First-principles data

1. CaIr5P2 (space group Immm): r2SCAN states at the Fermi level 0.49 per eV per atom
2. NiCu3Ga2 (space group C2/m): r2SCAN states at the Fermi level 0.32 per eV per atom
3. Hf2WB6 (space group P6/mmm): r2SCAN states at the Fermi level 0.26 per eV per atom
4. RhPdGa2 (space group P4/mmm): r2SCAN states at the Fermi level 0.42 per eV per atom
5. SrAg5Zn7 (space group Imm2): r2SCAN states at the Fermi level 0.39 per eV per atom
6. DyZnAl (space group P63/mmc): r2SCAN states at the Fermi level 0.61 per eV per atom
7. TaRh5Zn4 (space group P4/mmm): r2SCAN states at the Fermi level 0.39 per eV per atom
8. ordered Y3In1.5Al0.5 (space group P21/m): r2SCAN states at the Fermi level 0.55 per eV per atom
9. Mg2AgGa2 (space group P4/mbm): r2SCAN states at the Fermi level 0.30 per eV per atom
10. La6Ir2SeS3 (space group C2/m): r²SCAN+rVV10 states at the Fermi level 0.57 per eV per atom
11. Ca2Rh3ZnAs4 (space group P-4m2): r2SCAN states at the Fermi level 0.51 per eV per atom
12. Ni7Zn6Ge2 (space group Fd-3m): r2SCAN states at the Fermi level 0.41 per eV per atom